DFT results

| crystal | space group | method | √⟨v_F²⟩ [10⁵ m/s] |
|---|---|---|---|
| AuHgMn2 | Fm-3m, cubic | r2SCAN meta-GGA | 6.99 |